PBE+D3(BJ) gives TaWSe₄ (Pmmn) ([001] axis strained by +2%, remaining dimensions unchanged) (remark: doubtful) a density of electronic states g(E) within roughly 0.4 eV on either side of the Fermi level of 0.455 states/eV per atom.

PBE+D3(BJ) predicts that Pt₄S₃Se₃Te₂ (Pm) has a density of electronic states g(E) within roughly 0.4 eV on either side of the Fermi level of 0.415 states/eV per atom.

GGA-PBE gives MnFePtNi (Pmm2) (+3% biaxial (010) strain at constant perpendicular cell length) (remark: doubtful) a density of electronic states g(E) within roughly 0.4 eV on either side of the Fermi level of 0.919 states/eV per atom, a maximum atom-resolved spin moment of 3.650 Bohr magnetons, an energy relative to the unstrained structure of 22.05 meV per atom and an average in-plane stress (tensile positive) of 8.478 GPa.

rev-vdW-DF2 predicts that Ge3Ga2Te6 (R3m) (+3% biaxial strain in the (0001) plane, other dimensions held) has a density of electronic states g(E) within roughly 0.4 eV on either side of the Fermi level of 0.350 states/eV per atom, an energy relative to the unstrained structure of 15.35 meV per atom and an average in-plane stress (tensile positive) of 2.828 GPa.

GFN1-xTB (tight binding) predicts that VSi₅C₆ (P4̄m2) has a density of electronic states g(E) within roughly 0.4 eV on either side of the Fermi level of 0.383 states/eV per atom.

In the lab, FeGe2 (I4/mcm) at ambient pressure shows an ordered moment of 1 μB (for Fe, 4.2 K, approximate). GGA-PBE gives FeGe2 (Fmmm) (at 20 GPa) a density of electronic states g(E) within roughly 0.4 eV on either side of the Fermi level of 0.443 states/eV per atom and a maximum atom-resolved spin moment of 1.082 Bohr magnetons.

GGA-PBEsol gives ZrMo5N6 (C2/m) (+0.8% biaxial strain in the (001) plane) a density of electronic states g(E) within roughly 0.4 eV on either side of the Fermi level of 0.400 states/eV per atom, an energy relative to the unstrained structure of 2.472 meV per atom and an average in-plane stress (tensile positive) of 5.066 GPa.

PBE+D3(BJ) gives Nb2Se3Te (P3m1) (P3m1 order with 20% unlike pairs) a density of electronic states g(E) within roughly 0.4 eV on either side of the Fermi level of 0.734 states/eV per atom.

GGA-PBEsol predicts that TiHfCN (Pm) (ε_[001] = +0.8%, uniaxial) has a density of electronic states g(E) within roughly 0.4 eV on either side of the Fermi level of 0.295 states/eV per atom, an energy relative to the unstrained structure of 0.953 meV per atom and a uniaxial stress σ (positive in tension) of 3.818 GPa.

GGA-PBEsol gives K2CoSe2 (Ibam) (spins ferromagnetic) a density of electronic states g(E) within roughly 0.4 eV on either side of the Fermi level of 0.645 states/eV per atom, a spin polarization ratio near the Fermi energy of -70.78 % and a maximum atom-resolved spin moment of 2.138 Bohr magnetons.

WC predicts that NaPb₅ (P4̄2₁m) has a density of electronic states g(E) within roughly 0.4 eV on either side of the Fermi level of 0.411 states/eV per atom.

GGA-PBE gives Lu3Mn3Ga2Si (P-6) (spins ferromagnetic) a density of electronic states g(E) within roughly 0.4 eV on either side of the Fermi level of 0.884 states/eV per atom, a spin polarization ratio near the Fermi energy of -39.86 % and a maximum atom-resolved spin moment of 2.653 Bohr magnetons.